DFT results

* AlNCl<sub>4</sub> (C2/m): rev-vdW-DF2 magnetization M 0.0 μB per atom
* Hg<sub>2</sub>InSe<sub>3</sub>I (C2/m): r2SCAN+rVV10 electron effective mass 0.13 m₀
* NaCd(NO<sub>2</sub>)<sub>3</sub> (R3): r²SCAN magnetization M 0.0 μB per atom
* Cu<sub>3</sub>NbPdTe<sub>4</sub> (P-43m), temperature: 300, bands: hse06, carriers: electrons, doping: 19: r2SCAN's bands fitted to HSE06's (with spin-orbit coupling) band-gap energy of the bands employed, from HSE06 with spin-orbit coupling (SOC) 1.33 eV